First-principles data

compound & method & nearest-neighbor W distance at the saddle point of the minimum-barrier hop [Å] & elevation above the unadsorbed surface's outermost atom at the activated state of the easiest hop [Å] & net Bader charge at the saddle point of the lowest-energy hopping path [e] & size of the adatom's Hirshfeld spin moment at the activated state of the easiest hop [μB] \\
\hline
single Ti atom adsorbed on the W(110) surface at a biaxial tensile strain of 1.5% & r²SCAN+rVV10 & 2.52 & 2.03 & 0.82 & 1.29 \\